First-principles data

Task: estimate the r2SCAN result for a (0001)-oriented rhombohedral Fe$_3$AlGe surface in R$\bar{3}$m (terminated by 2 Ge, with Fe$_3$Al beneath and, on the other side, Fe$_3$Al-terminated, with Fe$_3$Al beneath).
Answer: mean surface energy γ 1.56 J/m² and mean tensile surface stress averaged over in-plane directions 1.4 N/m

Q: What does r2SCAN give for a (001)-oriented tetragonal Sc$_2$RuAu surface in P4/mmm (Au-terminated, with Sc beneath)?
A: The electron work function is 4.59 eV.

Q: What does HSE06 give for a $\mathrm{V_{In}}$ center in CuAu-I InAlAs$_2$?
A: The (3+/+) level relative to the valence band maximum is 0.40 eV, the (3+/+) level's depth below the conduction band minimum is 1.13 eV, the (+/−) level relative to the valence band maximum is 0.61 eV, the (+/−) level's depth below the conduction band minimum is 0.92 eV, the (−/2−) level relative to the valence band maximum is 0.78 eV and the (−/2−) level's depth below the conduction band minimum is 0.75 eV.

Task: estimate the r2SCAN with HSE06 band edges result for a $\mathrm{O_{P}}$ center in monoclinic Zn$_2$Si$_2$AsP$_3$ in C2 (site 4c at 0.25 0.76 0.27, in the growth that favours it most).
Answer: formation energy at the VBM for charge state +1 1.07 eV, formation energy at the VBM for charge state 0 2.73 eV and formation energy at the VBM for charge state -1 3.98 eV

Task: estimate the r2SCAN+rVV10 result for a (001)-oriented monoclinic InTe$_5$ surface in Cm (terminated by half a plane of Te, with Te, Te and Te beneath and, on the other side, terminated by half a plane of Te, with Te and In beneath).
Answer: mean surface energy γ 0.35 J/m² and mean tensile surface stress averaged over in-plane directions 0.2 N/m

Q: What does HSE06 give for a random alloy of In0.889Ga0.111As in F-43m?
A: The calculated band gap including spin-orbit coupling is 0.39 eV and the calculated band gap bowing parameter is 0.48 eV.

Task: estimate the r2SCAN+rVV10 with HSE06 band edges result for a $\mathrm{Al_{Mg}}$ center in tetragonal Mg$_2$Cd$_3$Se$_5$ in I$\bar{4}$m2.
Answer: (+/0) level relative to the valence band maximum 2.22 eV and (+/0) level's depth below the conduction band minimum 0.03 eV

Q: What does r2SCAN give for a (110)-oriented orthorhombic GdAl surface in Pbcm (Gd-terminated, with Gd and Gd beneath)?
A: The electron work function is 3.15 eV.

Task: estimate the r2SCAN with HSE06 band edges result for a $\mathrm{Eu_{Cu}}$ center in orthorhombic BaCuScS$_3$ in Cmcm (in the growth that favours it most) (remark: further charges may be stable).
Answer: defect formation energy at mid-gap 3.08 eV

Task: estimate the r2SCAN with HSE06 band edges result for a $\mathrm{O_{P}}$ center in tetragonal SrZnPF in P4/nmm (in the growth that favours it most) (remark: further charges may be stable).
Answer: defect formation energy at mid-gap 2.00 eV

Q: What does r2SCAN give for the (001) surface of Ba2Mg3In5 in P-4m2 (ending in Ba over In)?
A: The electron work function is 1.97 eV.

Task: estimate the r2SCAN result for a (001)-oriented orthorhombic Sc$_3$IrC$_4$ surface in Immm (Sc-terminated, with 2 C beneath).
Answer: electron work function 2.00 eV

Q: What does r2SCAN give for the (101) surface of YCo4B4 in P42/nmc (ending in half a plane of Y2B2 over Co)?
A: The electron work function is 3.48 eV.

Q: What does r2SCAN+rVV10 with HSE06 band edges give for Si on Al's site in Ba2YAlSe5 in P-1?
A: The unpaired electron number in the q = +1 state is 0.00, the unpaired electron number in the q = 0 state is 1 and the unpaired electron number in the q = -1 state is 0.00.

Task: estimate the r2SCAN result for a (001)-oriented monoclinic Zr$_4$Co$_2$In$_4$Sn surface in P2/m (ZrIn-terminated, with In beneath).
Answer: electron work function 3.97 eV

Task: estimate the r2SCAN result for the (111) surface of HfZrO4 in P-1 (ending in O over O and O).
Answer: calculated E$_g$(surface) 3.91 eV